CaPtGeH (space group P4/nmm) | r2SCAN meta-GGA | density: 7.812 g/cm³ | mean distance to the nearest neighbour: 2.423 Å | lattice constant a: 4.124 Å | lattice constant c: 7.720 Å | mean distance from the Pt site to its 4 nearest neighbours: 2.507 Å
CdZn₄Se₂Te₃ (space group R3m) | r2SCAN meta-GGA | density: 5.537 g/cm³ | mean distance to the nearest neighbour: 2.552 Å | lattice constant a: 4.265 Å | lattice constant c: 52.23 Å | mean distance from the Se site to its 4 nearest neighbours: 2.563 Å
Mg₄Pt₃AuSb₄ (space group P-43m) | r2SCAN meta-GGA | density: 8.947 g/cm³ | mean distance to the nearest neighbour: 2.728 Å | lattice constant a: 6.330 Å | mean distance from Pt to its 8 nearest neighbours: 2.727 Å | mean distance from Au to its 8 nearest neighbours: 2.784 Å
PbCd₂Se₃ (space group Imm2) | r2SCAN meta-GGA | density: 5.759 g/cm³ | mean distance to the nearest neighbour: 2.698 Å | lattice constant a: 4.398 Å | lattice constant b: 13.84 Å | lattice constant c: 6.337 Å | mean distance from the Se site to its first shell of neighbours: 2.713 Å
NbSi₄C₅ (space group Imm2) | r2SCAN meta-GGA | density: 3.988 g/cm³ | mean distance to the nearest neighbour: 1.899 Å | lattice constant a: 3.109 Å | lattice constant b: 16.01 Å | lattice constant c: 4.439 Å | mean distance from the Nb site to its 4 nearest neighbours: 2.111 Å
Ca₆ZrS₈ (space group Fm-3m) | r2SCAN meta-GGA | density: 2.701 g/cm³ | mean distance to the nearest neighbour: 2.722 Å | lattice constant a: 11.31 Å | mean distance from the Zr site to its 6 nearest neighbours: 2.601 Å
CaVNiAs2 (space group I-4m2) | DFT (PBEsol) | density: 5.667 g/cm³ | mean distance to the nearest neighbour: 2.536 Å | lattice constant a: 3.906 Å | lattice constant c: 11.51 Å | mean distance from the Ca site to its 20 nearest neighbours: 3.431 Å
Mg₃AuCu₂ (space group P-3m1) | r2SCAN meta-GGA | density: 6.876 g/cm³ | mean distance to the nearest neighbour: 2.706 Å | lattice constant a: 4.483 Å | lattice constant c: 5.508 Å | mean distance from the Au site to its 8 nearest neighbours: 2.755 Å
Be₅ZnO₆ (space group P31m) | r2SCAN meta-GGA | density: 3.786 g/cm³ | mean distance to the nearest neighbour: 1.664 Å | lattice constant a: 4.824 Å | lattice constant c: 4.493 Å | mean distance from Be to its 4 nearest neighbours: 1.659 Å | mean distance from Zn to its 4 nearest neighbours: 1.940 Å
RbK₂ScCl₆ (space group R-3) | HSE06 hybrid DFT | density: 2.132 g/cm³ | mean distance to the nearest neighbour: 2.709 Å | lattice constant a: 7.872 Å | lattice constant c: 18.35 Å | mean distance from K to its 6 nearest neighbours: 3.212 Å | mean distance from Rb to its 6 nearest neighbours: 3.268 Å
In₂GaAl₃Sb₆ (space group P31m) | r2SCAN meta-GGA | density: 4.939 g/cm³ | mean distance to the nearest neighbour: 2.688 Å | lattice constant a: 7.683 Å | lattice constant c: 7.306 Å | mean distance from the Sb site to its 4 nearest neighbours: 2.726 Å
Pb2Zn2S3Te (space group Pm) | HSE06 hybrid DFT | density: 5.966 g/cm³ | mean distance to the nearest neighbour: 2.489 Å | lattice constant a: 6.518 Å | lattice constant b: 4.156 Å | lattice constant c: 7.913 Å | β of the conventional cell: 93.22 °